First-principles data

[r2SCAN+rVV10] InSe (space group P-3m1, trigonal), neutral selenium monovacancy (V(Se)): change of the net moment by a vacancy = 0.00 μB
[lattice dynamics at Γ (perturbation theory in HSE06+D3, with r2SCAN's k-mesh correction)] InAsO3 (space group Pnma, orthorhombic): lowest optical vibration at Γ = 88 cm⁻¹, highest vibration at Γ, without the longitudinal shift = 738 cm⁻¹
[r2SCAN+rVV10] ordered Hg0.5Cd0.5Te (space group P-4m2, tetragonal), carbon in an interstitial position (C(i)): binding energy of one added C atom = -4.99 eV, volume that one added C atom takes up = -19.5 Å³, change of the cell's net moment with one C atom added = 0.00 μB
[r2SCAN] Cu5Sc5O13 (space group P1): computed least direct gap = 0.37 eV
[r2SCAN] Mn2Ba2As2O(111) slab (space group C2/m, monoclinic): surface energy = 0.6 J/m2
[r2SCAN+rVV10] La2BaSe4 (space group I-42d, tetragonal): energy of formation = -2.4 eV/atom
[r2SCAN] ZnCd8Be7Si16As32(102) slab (space group I-4, tetragonal): surface energy = 0.8 J/m2
[r2SCAN+rVV10] HfK2Br6 (space group P2_1/c, monoclinic): bulk modulus = 15 GPa
[r2SCAN] V2SiO7 (space group Pa-3, cubic), nitrogen in an interstitial position (N(i)): change of the cell's net moment with one N atom added = 1 μB
[r2SCAN] Nb2Ti3Sr4O15(01-15) slab (space group R-3m, rhombohedral): surface energy = 1.1 J/m2
[HSE06] SrBa2TeO6 (space group R-3, rhombohedral): computed least direct gap = 5.54 eV, computed band gap with spin-orbit coupling = 5.38 eV, density = 6.15 g/cm³, energy above competing phases = -42 meV/atom
[the study of a defect (r2SCAN+rVV10, against HSE06's band edges)] ordered Ga0.5Al0.5Sb (space group P-4m2, tetragonal), iron in an interstitial position (Fe(i)): defect's formation energy in mid-gap, under the growth that favours it = 2.32 eV, interstitial's formation energy in mid-gap, from its element = 2.23 eV
[RPBE] Fe7Ga3 (space group C2/m), (510) surface (remark: relaxed again to a b axis 9% longer than its try's): adsorption energy of O by RPBE = -0.23 eV, adsorption energy of C by RPBE = 2.10 eV, adsorption energy of C less that of O by RPBE = 2.33 eV
[r2SCAN] Pd3Ni5 (space group P4/mmm, tetragonal): energy of formation = 0.0 eV/atom
[r2SCAN+rVV10] UCsBr6 (space group R-3, rhombohedral) (remark: the magnetic order is undecided): net moment = 0.0 μB/atom
[r2SCAN] Ba2GeN (space group Pnma, orthorhombic) (remark: the magnetic order is undecided): net moment = 0.1 μB/atom
[r2SCAN] Zr2GeN(10-11) slab (space group P6_3/mmc, hexagonal): surface energy = 1.5 J/m2
[G₀W₀@r2SCAN] KHC5O4S2 (space group P21/c): computed least direct gap by G0W0 with spin-orbit coupling = 3.18 eV, computed excess of the least direct gap over the band gap by G0W0 with spin-orbit coupling = 0.00 eV
[G₀W₀@r2SCAN, with the vacuum from r2SCAN] Ti2SrBaO6(100) slab (space group Fm-3m, cubic) (remark: from the mean of two faces 3.5 eV apart; the crystal distorts in a learned potential): ionisation energy by G0W0 = 5.83 eV, electron affinity by G0W0 = 2.41 eV
[HSE06] xenotime-type DyAsO4 (remark: 4f levels left out): computed least direct gap = 6.12 eV
[r2SCAN] V5Si3B(0001) slab (space group P6_3/mcm, hexagonal): work function = 3.7 eV
[r2SCAN+U] VMg2O3(10-12) slab (space group P-3m1, trigonal): ionization energy = 2.2 eV
[r2SCAN+rVV10] Ge3Se4 (space group P2_12_12_1, orthorhombic): density = 4.72 g/cm³, energy above competing phases = 78 meV/atom, cohesive energy = 3.47 eV/atom
[HSE06] TaBa3NaO6 (space group R-3c, rhombohedral): net moment = 0.0 μB/atom
[HSEsol] Sr2F5 (space group C2/m): energy of formation = -3.5 eV/atom
[r2SCAN] CuMg2Gd(010) slab (space group Cmcm, orthorhombic): surface energy = 1.0 J/m2
[r2SCAN] Os4Co3(01-12) slab (space group R-3m, rhombohedral): work function = 4.8 eV
[r2SCAN] Sn2Na (space group C2/m, monoclinic): density = 4.88 g/cm³, energy above competing phases = 11 meV/atom, cohesive energy = 2.70 eV/atom
[r2SCAN] V6O13 (space group Fmmm, orthorhombic): density = 3.97 g/cm³, energy above competing phases = 11 meV/atom, cohesive energy = 6.00 eV/atom, states at Fermi level = 0.28 per eV per atom; vs experiment: V6O13 (monoclinic, C2/m): density 3.9 g/cm³
[r2SCAN+rVV10] KLiTe2 (space group I-4m2): net moment = 0.0 μB/atom
[PBEsol] Hf4BeSr23O32(001) slab (space group Cm, monoclinic) (remark: may be polar): surface energy = 0.6 J/m2
[an optimally tuned hybrid with spin-orbit coupling] ZnCuKTe2 (space group I-4m2, tetragonal): computed band gap = 2.2 eV